First-principles data

PBEsol ΔSCF on r²SCAN+rVV10 geometries gives a B atom (in B2H6; bonded to 3 H, and to O of the surface) of reacted B2H6 (rearranged) on clean hexagonal La2O3(0001) (coverage 0.83 per nm²) (remark: not checked against measurements; other products may be lower; a little less sure, as it converged slowly) a core-level B 1s binding-energy shift (relative to B bonded to 4 H and B in gaseous B2H6) of -2.34 eV.
PBEsol ΔSCF on r²SCAN+rVV10 geometries predicts that a B atom (in BCl; bonded to Cl, and to 2 O of the surface) of the adsorbed product of the step O-H* + O-BCl2* → (O)2BCl* + HCl (earlier: BCl3 binds at O-H and loses Cl as HCl) on α-cristobalite SiO2(101) surface with 4.9 single silanol groups per nm² (coverage 0.61 per nm²) (remark: not checked against measurements; the product may have lower forms) has a core-level B 1s binding-energy shift (relative to B bonded to 3 Cl in gaseous BCl3) of -0.68 eV.
r²SCAN ΔSCF predicts that a vanadium substitutional on boron in zinc-blende BN (charge +2, atom: B with 4 N at 1.53 to 1.59 Å, 2.6 Å from the defect) (remark: such values missed their lab check, which had only other elements) has a core-level B 1s binding-energy shift (relative to the perfect crystal) of 1.53 eV, an initial-state part of the B 1s shift (relative to the perfect crystal) of 1.60 eV and a final-state (screening) part of the B 1s shift (relative to the perfect crystal) of -0.07 eV.
PBEsol ΔSCF on r²SCAN+rVV10 geometries gives a B atom (in BCl2; bonded to 2 Cl, and to 2 Pt of the surface) of the adsorbed product of the step BCl3 → BCl2* + Cl* on adsorbate-free Pt(111) (coverage 0.94 per nm²) (remark: not checked against measurements; the program warned about the relaxation's electronic state; the product may have lower forms) a core-level B 1s binding-energy shift (relative to B bonded to 3 Cl in gaseous BCl3, after adding the adsorbate-free surface's work function) of -3.68 eV.
r²SCAN ΔSCF predicts that the Be_i-B_Ga associate in GaN (charge +2, atom: B with 3 N at 1.45 to 1.55 Å and 1 Be at 1.89 Å, part of the defect) (remark: such values missed their lab check, which had only other elements) has a core-level B 1s binding-energy shift (relative to B on Ga's site at charge 0) of 0.91 eV, an initial-state part of the B 1s shift (relative to B on Ga's site at charge 0) of 0.91 eV and a final-state (screening) part of the B 1s shift (relative to B on Ga's site at charge 0) of 0.00 eV.
HSE06 ΔSCF on r²SCAN geometries gives the Ga_Al-B_Al associate in AlN (charge 0, atom: B with 4 N at 1.66 to 1.69 Å, part of the defect) (remark: such values missed their lab check, which had only other elements) a core-level B 1s binding-energy shift (relative to B on Al's site at charge 0) of -0.02 eV.
PBEsol ΔSCF on r²SCAN+rVV10 geometries gives a B atom (bonded to 3 F, and to O of the surface) of intact adsorbed BF3 on clean MgO(100) (coverage 0.71 per nm²) (remark: not checked against measurements) a core-level B 1s binding-energy shift (relative to B bonded to 3 F in gaseous BF3) of -4.05 eV.